Computed values

Compound & Space group & Case & Functional & Remark & Result & experimental value \\
\hline
dihafnium nitride & P42/mnm & under 4 GPa & r²SCAN & - & volume 15.0 Å³/atom & - \\
lead zirconium oxide & Pm-3m & same cell size and shape as PbTiO3 & vdW-DF & - & theoretical band gap 2.66 eV & - \\
In3As2Sb & P3m1 & - & GGA-PBE & - & volume 31.9 Å³/atom & - \\
InSb3Se3Te3 & Cm & - & PBE+D3(BJ) & - & formation energy -0.15 eV/atom & - \\
PbCl2-type calcium difluoride & - & - & GGA-PBEsol & - & theoretical smallest direct gap 7.668 eV & CaF2 (fluorite, Fm-3m): smallest direct gap 11.7 eV (single crystal, Γ15-Γ1 interband transition, above exciton peak, reflection spectra) \\
hcp Ni & P63/mmc & - & SCAN & - & magnetic moment 0.71 μB/atom & Ni (Fm-3m): saturation moment per atom 0.606 μB (at absolute zero) \\
orthorhombic palladium monosilicide & - & +1.5% equibiaxial strain in (001) & GGA-PBE & - & longest distance from Pd to its first shell of neighbours 2.938 Å; strain normal to the (001) plane -1.460 % & - \\
cubic barium tin oxide & Pm-3m & - & GGA-PBE & without LO-TO splitting & highest zone-center phonon 564 cm-1 & highest zone-centre phonon 723 cm⁻¹ (cubic perovskite, single crystal, LO3 mode, flux-grown, far-IR spectroscopy) \\
HfSTe & - & sheet, +1% biaxial strain in its plane & HSE & doubtful & electron affinity 4.50 eV & - \\
Cd5SSe2Te2 & Imm2 & - & Stillinger-Weber (force field) & - & bulk modulus 49 GPa & - \\
YZrS2 & R-3m & under 6 GPa & GGA-PBE & - & lattice constant a 3.744 Å; lattice constant c 18.25 Å; density 5.492 g/cm³; mean distance to the nearest neighbour 2.625 Å & - \\
FeZn7Ge4O16 & P-1 & - & PBE+U & - & formation energy -1.89 eV/atom & - \\
SbGa2AlN4 & Pm & - & LDA & - & density 5.873 g/cm³; mean distance to the nearest neighbour 1.932 Å; lattice constant a 5.444 Å; lattice constant b 3.155 Å; lattice constant c 5.683 Å; β of the conventional cell 94.45 ° & - \\
PbMg5S3Se3 & Cm & under 2 GPa & r²SCAN & doubtful & hole mass (harmonic mean over directions) 1.204 m_e & - \\
LiBiO2 & R-3m & - & GGA-PBEsol & - & density 7.751 g/cm³; mean distance to the nearest neighbour 2.357 Å; lattice constant a 3.430 Å; lattice constant c 15.64 Å; mean distance from the Li site to its 6 nearest neighbours 2.342 Å & - \\
YPbPS & P4/mmm & - & RPBE & without LO-TO splitting & highest zone-center phonon 201 cm-1 & - \\
SnSi2GeS8 & P2 & - & GGA-PBEsol & - & formation energy -0.47 eV/atom & - \\
ordered In0.6Ga0.4P & R3m & [11-20] axis strained by +1.5%, remaining dimensions unchanged & GGA-PBEsol & - & energy relative to the unstrained cell 1.930 meV/atom; uniaxial stress, positive in tension 1.840 GPa & - \\
Y5Co2Al2 & Pbam & - & GGA-PBE & - & formation energy -0.34 eV/atom & - \\
Na2Te & Fm-3m & +2.4% uniaxial strain along [111], other dimensions held & HSE06@PBE & - & theoretical smallest direct gap 2.624 eV & - \\
AlNbC2 & P3m1 & - & PET-OMat-S (machine-learned potential) & - & volume 12.3 Å³/atom & - \\
dimagnesium silicate & P-3m1 & starting from the P-3m1 structure & GGA-PBEsol & - & theoretical smallest direct gap 4.681 eV & Mg2SiO4 (forsterite, olivine, Pnma): band gap 8.8 eV (approximate) \\
ordered Sc0.875Ga0.125N & C2/m & - & GGA-PBE & - & formation energy -1.64 eV/atom & - \\
wurtzite zinc(II) oxide & - & uniaxial strain ε = +0.8% along [1-100] & GGA-PBE & - & lowest optical phonon at the zone centre (negative if imaginary) 90.65 cm⁻¹ & - \\